rhombohedral Be<sub>3</sub>HgZn<sub>3</sub>S<sub>7</sub> (R3m) by DFT-HSE06 => computed lowest direct bandgap 2.467 eV
tetragonal ordered Ge<sub>0.5</sub>Si<sub>0.5</sub>O<sub>2</sub> (I4<sub>1</sub>md), +3% biaxial strain in the (001) plane, other dimensions held by r2SCAN0 => computed lowest direct bandgap 5.894 eV